Computed values

- clean Ta(110), reaction WF5* → WF4* + F* (further dissociation; following WF6 → WF5* + F*; the grafted W is bonded to four Ta of the surface), 1.23 nm² cell: transition-state theory on rev-vdW-DF2//r2SCAN+rVV10 (remark: not checked against measurements; its electronic state is in doubt; the starting surface has a lower form) log10 k (k in s⁻¹) at 100 °C 9.1, log10 k (k in s⁻¹) at 200 °C 9.7, log10 k (k in s⁻¹) at 300 °C 10.1, log10 k (k in s⁻¹) at 400 °C 10.4
- α-cristobalite SiO2(101) with 4.9 Q3 silanols (single Si-OH) per nm², reaction O-H* + FeCp2 → O-Fe(C5H5)* + CpH (first ligand exchange), 1.63 nm² cell: transition-state theory on rev-vdW-DF2//r2SCAN+rVV10 (remark: r2SCAN+rVV10 missed its lab check on barriers; a higher saddle may lie on the way; a spin crossing wasn't calculated; a structure isn't fully relaxed; its electronic state is in doubt; the path was followed in a higher electronic state) lg(k/s⁻¹), adsorbed state → TS, at 100 °C -18.7, lg(k/s⁻¹), adsorbed state → TS, at 200 °C -11.9, lg(k/s⁻¹), adsorbed state → TS, at 300 °C -7.5, lg(k/s⁻¹), adsorbed state → TS, at 400 °C -4.4
- β-Si3N4(0001) with a NH2 coverage of 6.0 nm⁻² and a NH coverage of 6.0 nm⁻², etch step (*N)2(*NH)SiF + HF(g) + NH3(g) → (*N)(*NH)SiF2 + *NH + NH3(g) (HF breaking the Si-N back bond (to *N), with NH3 as the proton's relay), 1.50 nm² cell: transition-state theory on HSE06-D3(BJ)//r2SCAN+rVV10 (remark: r2SCAN+rVV10 missed its lab check on barriers; a higher saddle may lie on the way; the saddle covers only a later part of the step) log10 of the rate coefficient in s⁻¹ for crossing the activation barrier from the adsorbed state, 25 °C -10.1, log10 of the rate coefficient in s⁻¹ for crossing the activation barrier from the adsorbed state, 250 °C -0.3, log10 of the rate coefficient in s⁻¹ for crossing the activation barrier from the adsorbed state, 600 °C 4.9
- otherwise clean Si0.5Ge0.5(001)-2×1 with its in-plane lattice constant fixed to that of Si (strain −2.0%), reaction Al(CH3)2* → AlCH3* + CH3* (decomposition of an adsorbed fragment; the group's CH3 moves to a surface Si atom that is three or more bonds from its site, and its Al atom bonds to a surface Si atom that is two bonds from its site) at the two atoms of one dimer (Si-Al(CH3)2 and Si-CH3), 2.36 nm² cell: transition-state theory on HSE06-D3(BJ)//r2SCAN+rVV10 (remark: r2SCAN+rVV10 missed its lab check on barriers; a state with two lone dangling bonds may have a lower, spin-polarized form; one random arrangement of the alloy; the surface rearranged as it relaxed) log10(k/s⁻¹) from the start of the reaction path at 400 °C 9.2, log10(k/s⁻¹) from the start of the reaction path at 600 °C 9.9, log10(k/s⁻¹) from the start of the reaction path at 800 °C 10.4, log10(k/s⁻¹) from the start of the reaction path at 1000 °C 10.7
- otherwise bare InSb(110), reaction C2H5* + H* → C2H6(g) (recombinative desorption) at two top atoms that face each other across a trough (In-C2H5 and Sb-H), 1.80 nm² cell: transition-state theory on r2SCAN+rVV10 (remark: this method missed its lab check on barriers) log10 k (k in s⁻¹) at 300 °C 5.8, log10 k (k in s⁻¹) at 400 °C 6.8, log10 k (k in s⁻¹) at 500 °C 7.5
- H-terminated Ge(100)-(2×1) with one H per dimer atom, reaction Ge-H* + SiH2Cl2 → Ge-Cl* + SiH3Cl (ligand's swap with surface hydrogen), 1.28 nm² cell: transition-state theory on ωB97M-V//r2SCAN+rVV10 (remark: not checked against measurements) lg(k/s⁻¹), adsorbed state → TS, at 300 °C -0.8, lg(k/s⁻¹), adsorbed state → TS, at 400 °C 1.2
- hydroxylated hexagonal-phase La2O3 (0001) (OH coverage = 10.0 nm⁻²), reaction O-H* + O-AlEt2* → (O)2AlEt* + C2H6 (later ligand exchange; following O-H* + AlEt3 → O-AlEt2* + C2H6; the grafted Al is bonded to one O and one OH of the surface), 1.20 nm² cell: transition-state theory on r2SCAN+rVV10 (remark: this method missed its lab check on barriers; may be largely strain; other bonds change too) log10 k (k in s⁻¹) at 100 °C -0.6, log10 k (k in s⁻¹) at 200 °C 2.3, log10 k (k in s⁻¹) at 300 °C 4.1, log10 k (k in s⁻¹) at 400 °C 5.4
- otherwise clean 2×1-reconstructed Si(001) under an in-plane strain of +1.5%, reaction SiH2Cl* → SiH2* + Cl* (decomposition of an adsorbed fragment; the group's Cl moves to a surface Si atom that is three or more bonds from its site, and its Si atom bonds to a surface Si atom that is two bonds from its site) at the two atoms of one dimer (Si-SiH2Cl and Si-Cl), 2.44 nm² cell: transition-state theory on r2SCAN+rVV10 (remark: this method missed its lab check on barriers; a state with two lone dangling bonds may have a lower, spin-polarized form; the reference surface relaxed to a lower form) log10 k (k in s⁻¹) at 400 °C 7.1, log10 k (k in s⁻¹) at 600 °C 8.2, log10 k (k in s⁻¹) at 800 °C 8.9, log10 k (k in s⁻¹) at 1000 °C 9.4
- bare tetragonal SrTiO3(001), TiO2-ended, etch step *OH + *OH → *O + H2O(g) (H2O forming from OH and a neighbouring OH; once the site has reacted with 2 HCl), 1.21 nm² cell: transition-state theory on RPBE//r2SCAN+rVV10 (remark: not checked against measurements; the initial surface may have a lower form; the products lie above the transition state) log10 k for crossing the barrier at 25 °C (k in s⁻¹) 1.7, log10 k for crossing the barrier at 250 °C (k in s⁻¹) 6.5, log10 k for crossing the barrier at 600 °C (k in s⁻¹) 9.0
- hydroxylated rutile SnO2(110) (4.7 terminal OH nm⁻², 4.7 bridging OH nm⁻²), reaction O-H* + O-SnMe3* → (O)2SnMe2* + CH4 (later ligand exchange; following O-H* + SnMe4 → O-SnMe3* + CH4; the grafted Sn is bonded to one O of the surface), 1.29 nm² cell: transition-state theory on rev-vdW-DF2//r2SCAN+rVV10 (remark: r2SCAN+rVV10 missed its lab check on barriers; sensitive to the slab's thickness) log10 k (k in s⁻¹) at 100 °C -1.1, log10 k (k in s⁻¹) at 200 °C 1.7, log10 k (k in s⁻¹) at 300 °C 3.6, log10 k (k in s⁻¹) at 400 °C 4.9
- F/H-terminated GaN(10-10) (one F per surface Ga, one H per surface N), etch step *Ga + *NH + HF(g) + NH3(g) → *Ga-F + *NH-H + NH3(g) (HF splitting its H-F bond over Ga and NH, with NH3 as the proton's relay), 0.99 nm² cell: transition-state theory on rev-vdW-DF2//r2SCAN+rVV10 (remark: not checked against measurements; a barrierless path may exist; a higher saddle may lie on the way; the products lie above the transition state; the saddle covers only a later part of the step) log10 of the barrier-crossing rate constant in s⁻¹ from the path's initial state at 25 °C -11.0, log10 of the barrier-crossing rate constant in s⁻¹ from the path's initial state at 250 °C -0.9, log10 of the barrier-crossing rate constant in s⁻¹ from the path's initial state at 600 °C 4.5
- bare (111) surface of cubic bixbyite In2O3, etch step *OH + *OH → *O + H2O(g) (H2O forming from OH and a neighbouring OH; once the site has reacted with 2 HF), 1.78 nm² cell: transition-state theory on rev-vdW-DF2//r2SCAN+rVV10 (remark: not checked against measurements; the initial surface may have a lower form; the products lie above the transition state) log₁₀ k at 25 °C (barrier crossing, k in s⁻¹) -9.0, log₁₀ k at 250 °C (barrier crossing, k in s⁻¹) 0.4, log₁₀ k at 600 °C (barrier crossing, k in s⁻¹) 5.4
- bare monoclinic-phase HfO2(-111), reaction Si2H6 → SiH3* + SiH3* (dissociative adsorption), 1.31 nm² cell: transition-state theory on HSE06-D3(BJ)//r2SCAN+rVV10 (remark: r2SCAN+rVV10 missed its lab check on barriers; a barrierless path may exist; a higher saddle may lie on the way) log10(kf/s⁻¹) at 100 °C starting from the adsorbed pre-reaction complex 5.6, log10(kf/s⁻¹) at 200 °C starting from the adsorbed pre-reaction complex 7.3, log10(kf/s⁻¹) at 300 °C starting from the adsorbed pre-reaction complex 8.5, log10(kf/s⁻¹) at 400 °C starting from the adsorbed pre-reaction complex 9.3
- α-AlF3(01-12) + 1 AlF3, ligand transfer F* + AlCl3 → Cl* + AlFCl2, which hands Cl to the added Al atom (originally bonded to 5 F), 1.92 nm² cell: transition-state theory on r2SCAN+rVV10 (remark: this method missed its lab check on barriers; a higher saddle may lie on the way; a lower path may exist; the barrier may be largely the molecule's release from another site; the products lie above the transition state) log10 of the rate coefficient in s⁻¹ for crossing the activation barrier from the adsorbed state, 150 °C -9.7, log10 of the rate coefficient in s⁻¹ for crossing the activation barrier from the adsorbed state, 250 °C -5.2, log10 of the rate coefficient in s⁻¹ for crossing the activation barrier from the adsorbed state, 350 °C -2.1
- bare α-Al2O3(0001), reaction WCl5 → WCl4* + Cl* (dissociative adsorption), 1.37 nm² cell: transition-state theory on rev-vdW-DF2//r2SCAN+rVV10 (remark: r2SCAN+rVV10 missed its lab check on barriers) log10(kf/s⁻¹) at 100 °C starting from the adsorbed pre-reaction complex 9.3, log10(kf/s⁻¹) at 200 °C starting from the adsorbed pre-reaction complex 9.9, log10(kf/s⁻¹) at 300 °C starting from the adsorbed pre-reaction complex 10.3, log10(kf/s⁻¹) at 400 °C starting from the adsorbed pre-reaction complex 10.6
- hydroxylated β-Ga2O3(010) facet with 5.8 terminal OH and 5.8 bridging OH per square nanometre, reaction O-H* + Sn(NMe2)4 → O-Sn(NMe2)3* + HNMe2 (first ligand exchange), 1.37 nm² cell: transition-state theory on rev-vdW-DF2//r2SCAN+rVV10 (remark: r2SCAN+rVV10 missed its lab check on barriers; a lower path may exist; the products lie above the transition state) log10(kf/s⁻¹) at 100 °C starting from the adsorbed pre-reaction complex 11.1, log10(kf/s⁻¹) at 200 °C starting from the adsorbed pre-reaction complex 11.4, log10(kf/s⁻¹) at 300 °C starting from the adsorbed pre-reaction complex 11.6, log10(kf/s⁻¹) at 400 °C starting from the adsorbed pre-reaction complex 11.8